* WNb [Cmmm, No. 65], (010) surface, 18.2-Å-thick slab: DFT (r2SCAN) (remark: doubtful: it includes the strain energy of another functional's geometry) specific surface energy 2.79 J/m²
* InBPSb [P3m1], (11-20) surface, 7.8 Å film: DFT (PBEsol) specific surface energy 0.52 J/m²
* ordered ZnSe₀.₄Te₀.₆ [R3m, No. 160], (112̄0) surface, 8.5-Å-thick slab: PET-MAD-S 1.6 (machine-learned potential) specific surface energy 0.34 J/m²
* CdZn₄S₄Te [R3m, No. 160], (112̄0) surface, 8.0-Å-thick slab: PET-OMAD-S+D3(BJ) (machine-learned potential) specific surface energy 0.58 J/m²
* MnP-type PtSi, (001) surface, 9.0-Å-thick slab: DFT (PBE) specific surface energy 1.45 J/m²
* PdNiSi₂ [Pmn2₁, No. 31], (100) surface, 8.5-Å-thick slab: DFT (r2SCAN) specific surface energy 1.66 J/m²
* δ′-Ti₂N [I4₁/amd, No. 141], (110) surface, 5.8-Å-thick slab: DFT (PBE) (remark: doubtful: it includes the strain energy of another functional's geometry) specific surface energy 2.72 J/m²
* CoNiAl₂ [P2₁, No. 4], (001) surface, 13.7-Å-thick slab: WC specific surface energy 2.83 J/m²
* NbW₂Mo [Imm2, No. 44], (010) surface, 4.5-Å-thick slab: PET-OMAD-S (machine-learned potential) specific surface energy 2.96 J/m²
* Ti2VC3 [Immm], (001) surface, 18.0 Å film: DFT (r2SCAN) (remark: doubtful: it includes the strain energy of another functional's geometry) specific surface energy 3.65 J/m²
* SrZrAl₂Ge₂ [Imm2, No. 44], (010) surface, 6.4-Å-thick slab: PET-OMAD-S (machine-learned potential) specific surface energy 0.86 J/m²
* CaC2-type GdC₂, (110) surface, 13.0-Å-thick slab: DFT (PBEsol) (remark: not the ground state) specific surface energy 0.73 J/m²
* Cd₂ZnSTe₂ [Cm, No. 8], (010) surface, 6.6-Å-thick slab: DFT-LDA (remark: doubtful: it includes the strain energy of another functional's geometry) specific surface energy 0.41 J/m²
* Pd2Si [P-62m], (10-10) surface, 11.1 Å film: DFT (PBEsol) (remark: doubtful: it includes the strain energy of another functional's geometry) specific surface energy 1.87 J/m²
* PbZnPF [P4/nmm, No. 129], (100) surface, 5.9-Å-thick slab: SevenNet-l3i5 (machine-learned potential) specific surface energy 0.43 J/m²
* bcc Fe [Im3̄m, No. 229], (110) surface, 17.7-Å-thick slab: DFT (PBEsol) specific surface energy 2.87 J/m²; vs observed: Fe (α (bcc), Im-3m): mean surface energy 2.2 J/m²